DFT results

Lu3NiO6 (Cmc21) by r²SCAN+U => formation energy -3.14 eV atom⁻¹
CsS (Immm) by r2SCAN => formation energy -1.13 eV atom⁻¹
BaBi2O6 (P-31m) by r²SCAN+rVV10 => formation energy -1.55 eV atom⁻¹
TlHgBr3 (Pnma) by r²SCAN+rVV10 => formation energy -0.72 eV atom⁻¹
YRhIn5 (P4/mmm) by PBE => formation energy -0.43 eV atom⁻¹
La5Bi3Br (P63/mcm) by r2SCAN => formation energy -1.28 eV atom⁻¹
CeCoSi3 (I4mm) by r2SCAN => formation energy -0.65 eV atom⁻¹
thiospinel LiTi2S4 by PBE => formation energy -1.38 eV atom⁻¹
ordered Ba0.5Sr0.5S (P4/mmm) by r²SCANh => formation energy -2.45 eV atom⁻¹
Rb2KP (P63/mmc) by LAK => formation energy -0.32 eV atom⁻¹
LiRhHg (I4mm) by r2SCAN => formation energy -0.09 eV atom⁻¹
LiBaMnAs2 (I-4m2) by r2SCAN => formation energy -0.96 eV atom⁻¹
Tl3CdCl5 (I4/mcm) by PBE => formation energy -1.07 eV atom⁻¹
Tl4ZrO4 (P42/m) by r²SCAN+rVV10 => formation energy -1.69 eV atom⁻¹
aravaipaite (Pb3AlF9·H2O) (P-1) by r²SCAN+rVV10 => formation energy -2.66 eV atom⁻¹
AsBr2Cl5 (P21) by r²SCAN+D4 => formation energy -0.47 eV atom⁻¹